Computed values

## amorphous indium-gallium oxide (3:1 In:Ga), In atom (bonded to 5 O; to 6 O without the defect; 2.57 Å from the defect) at an O vacancy (charge 0; the missing O was bonded to 3 In; nearest metals In at 1.6 Å, In at 2.2 Å, In at 2.6 Å, In at 2.8 Å and Ga at 3.0 Å)
DFT (r2SCAN) results
remark: not checked against measurements; a learned potential made the glass; with the core hole its sign may differ
In 1s XPS binding energy shift (initial-state approximation) referenced to the mean of all In sites in the defect-free film: 0.55 eV
defect-induced initial-state shift in the In 1s binding energy of the same atom: 0.38 eV

## amorphous InGaZnO4 quenched at 270 K/ps, In atom (bonded to 5 O; 2.40 Å from the defect) at interstitial H (charge -1; as a hydroxyl; nearest metals In at 2.4 Å, In at 2.6 Å, Zn at 2.6 Å, Zn at 2.8 Å and Ga at 2.9 Å)
DFT (r2SCAN) results
remark: not checked against measurements; a learned potential made the glass; it may ionize in a larger cell; metals trap two of the electrons, and in HSE06 such forms are almost never as stable as charge +1; includes a lasting rearrangement of the glass; without the cell's charged background, about 0.2 eV higher per unit of positive charge; with the core hole its sign may differ
In 1s XPS binding energy shift (initial-state approximation) referenced to the mean of all In sites in the defect-free film: 0.06 eV
defect-induced initial-state shift in the In 1s binding energy of the same atom: 0.36 eV

## a-InGaZnO (In:Ga:Zn = 2:1:2), In atom (with a share of the trapped electrons; neighbours O at 2.10, 2.14, 2.15 and 2.24 Å; nearest metal Zn at 2.85 Å; 4.5 Å from the defect) at interstitial H (charge -1; as a hydroxyl; nearest metals In at 2.6 Å, Zn at 2.6 Å, Zn at 2.6 Å, In at 2.7 Å and In at 2.8 Å)
DFT (r2SCAN) results
remark: not checked against measurements; a learned potential made the glass; it may ionize in a larger cell; metals trap two of the electrons, and in HSE06 such forms are almost never as stable as charge +1; without the cell's charged background, about 0.2 eV higher per unit of positive charge; with the core hole its sign may differ
In 1s XPS binding energy shift (initial-state approximation) referenced to the mean of all In sites in the defect-free film: -0.39 eV
defect-induced initial-state shift in the In 1s binding energy of the same atom: -0.15 eV

## amorphous indium-zinc oxide (5:1 In:Zn), In atom (bonded to 5 O; to 4 O without the defect; 2.85 Å from the defect) at an O vacancy (charge +2; the missing O was bonded to 4 In; nearest metals In at 2.3 Å, In at 2.7 Å, In at 2.7 Å, In at 2.9 Å and In at 3.5 Å)
DFT (r2SCAN) results
remark: not checked against measurements; a learned potential made the glass; includes a lasting rearrangement of the glass; without the cell's charged background, about 0.2 eV higher per unit of positive charge; with the core hole its sign may differ
In 1s XPS binding energy shift (initial-state approximation) referenced to the mean of all In sites in the defect-free film: 0.24 eV
defect-induced initial-state shift in the In 1s binding energy of the same atom: -0.11 eV

## a-InGaZnO (In:Ga:Zn = 3:1:2), In atom (bonded to 6 O; 3.81 Å from the defect) at interstitial H (charge +1; as a hydroxyl; nearest metals In at 2.5 Å, Ga at 2.5 Å, In at 2.6 Å, In at 2.7 Å and Zn at 2.8 Å)
DFT (r2SCAN) results
remark: not checked against measurements; a learned potential made the glass; without the cell's charged background, about 0.2 eV higher per unit of positive charge; with the core hole its sign may differ
In 1s XPS binding energy shift (initial-state approximation) referenced to the mean of all In sites in the defect-free film: 0.26 eV
defect-induced initial-state shift in the In 1s binding energy of the same atom: -0.04 eV

## a-InGaZnO (In:Ga:Zn = 5:1:3), In atom (bonded to 6 O; to 5 O without the defect; 2.70 Å from the defect) at interstitial H (charge -1; as a hydroxyl; nearest metals Zn at 2.4 Å, Zn at 2.5 Å, In at 2.7 Å, In at 3.0 Å and Zn at 3.1 Å)
DFT (r2SCAN) results
remark: not checked against measurements; a learned potential made the glass; it may ionize in a larger cell; metals trap two of the electrons, and in HSE06 such forms are almost never as stable as charge +1; without the cell's charged background, about 0.2 eV higher per unit of positive charge; with the core hole its sign may differ
In 1s XPS binding energy shift (initial-state approximation) referenced to the mean of all In sites in the defect-free film: -0.12 eV
defect-induced initial-state shift in the In 1s binding energy of the same atom: 0.19 eV

## a-InGaZnO (In:Ga:Zn = 3:2:1), In atom (with a share of the trapped electrons; neighbours O at 2.14, 2.17, 2.21 and 2.37 Å; nearest metal Ga at 2.63 Å; 2.1 Å from the defect) at an O vacancy holding one H (charge -1; as H on metal; the missing O was bonded to 2 In, 1 Ga and 1 Zn; nearest metals Ga at 1.6 Å, In at 2.1 Å, In at 2.2 Å, Zn at 2.9 Å and Zn at 3.0 Å)
DFT (r2SCAN) results
remark: not checked against measurements; a learned potential made the glass; it may ionize in a larger cell; metals trap two of the electrons, and in HSE06 such forms are almost never as stable as charge +1; without the cell's charged background, about 0.2 eV higher per unit of positive charge; with the core hole its sign may differ
In 1s XPS binding energy shift (initial-state approximation) referenced to the mean of all In sites in the defect-free film: -0.13 eV
defect-induced initial-state shift in the In 1s binding energy of the same atom: -0.29 eV

## a-InGaZnO (In:Ga:Zn = 4:1:1), In atom (with a share of the trapped electrons; neighbours O at 2.19, 2.21, 2.24, 2.30 and 2.42 Å; nearest metal In at 2.86 Å; 2.58 Å from the defect) at an O vacancy holding one H (charge -1; as H on metal; the missing O was bonded to 3 In; nearest metals In at 1.4 Å, In at 2.2 Å, In at 2.6 Å, In at 3.6 Å and Ga at 3.8 Å)
DFT (r2SCAN) results
remark: not checked against measurements; a learned potential made the glass; metals trap two of the electrons, and in HSE06 such forms are almost never as stable as charge +1; includes a lasting rearrangement of the glass; without the cell's charged background, about 0.2 eV higher per unit of positive charge; with the core hole its sign may differ
In 1s XPS binding energy shift (initial-state approximation) referenced to the mean of all In sites in the defect-free film: 0.27 eV
defect-induced initial-state shift in the In 1s binding energy of the same atom: 0.45 eV

## amorphous indium-gallium oxide (1:2 In:Ga), In atom (with a share of the trapped electrons; neighbours O at 2.22, 2.24, 2.25 and 2.31 Å; nearest metal Ga at 2.75 Å; 1.69 Å from the defect) at an O vacancy holding one H (charge -1; as H on metal; the missing O was bonded to 1 In and 2 Ga; nearest metals Ga at 1.6 Å, In at 1.7 Å, Ga at 2.1 Å, Ga at 3.2 Å and Ga at 3.8 Å)
DFT (r2SCAN) results
remark: not checked against measurements; a learned potential made the glass; metals trap two of the electrons, and in HSE06 such forms are almost never as stable as charge +1; without the cell's charged background, about 0.2 eV higher per unit of positive charge; with the core hole its sign may differ
In 1s XPS binding energy shift (initial-state approximation) referenced to the mean of all In sites in the defect-free film: 0.17 eV
defect-induced initial-state shift in the In 1s binding energy of the same atom: -0.24 eV

## a-InGaZnO (In:Ga:Zn = 4:2:3), In atom (with a share of the trapped electrons; neighbours O at 2.05, 2.16, 2.20, 2.31 and 2.42 Å; nearest metal Zn at 2.98 Å; 2.14 Å from the defect) at an O vacancy with one H 3.4 Å away (charge -1; as H on metal; the missing O was bonded to 1 In, 1 Ga and 2 Zn; the metals nearest to the vacant site are In at 1.4 Å, In at 2.1 Å, In at 2.1 Å, Zn at 3.0 Å and Ga at 3.4 Å)
DFT (r2SCAN) results
remark: not checked against measurements; a learned potential made the glass; metals trap two of the electrons, and in HSE06 such forms are almost never as stable as charge +1; without the cell's charged background, about 0.2 eV higher per unit of positive charge; with the core hole its sign may differ
In 1s XPS binding energy shift (initial-state approximation) referenced to the mean of all In sites in the defect-free film: 0.03 eV
defect-induced initial-state shift in the In 1s binding energy of the same atom: 0.09 eV

## amorphous indium-zinc oxide (2:1 In:Zn), In atom (bonded to 5 O; to 6 O without the defect; 2.68 Å from the defect) at interstitial H (charge -1; as H on metal; nearest metals In at 1.8 Å, Zn at 2.2 Å, Zn at 2.5 Å, In at 2.7 Å and In at 3.0 Å)
DFT (r2SCAN) results
remark: not checked against measurements; a learned potential made the glass; usually not the lowest form at this charge; includes a lasting rearrangement of the glass; without the cell's charged background, about 0.2 eV higher per unit of positive charge; with the core hole its sign may differ
In 1s XPS binding energy shift (initial-state approximation) referenced to the mean of all In sites in the defect-free film: 0.41 eV
defect-induced initial-state shift in the In 1s binding energy of the same atom: 0.24 eV

## amorphous In-Ga oxide (In:Ga = 1:1), In atom (bonded to 6 O; 3.31 Å from the defect) at an O vacancy holding one H (charge +1; as H on metal; the missing O was bonded to 2 In and 1 Ga; nearest metals Ga at 1.7 Å, In at 2.2 Å, In at 2.3 Å, In at 3.6 Å and In at 3.7 Å)
DFT (r2SCAN) results
remark: not checked against measurements; a learned potential made the glass; without the cell's charged background, about 0.2 eV higher per unit of positive charge; with the core hole its sign may differ
In 1s XPS binding energy shift (initial-state approximation) referenced to the mean of all In sites in the defect-free film: 0.19 eV
defect-induced initial-state shift in the In 1s binding energy of the same atom: -0.02 eV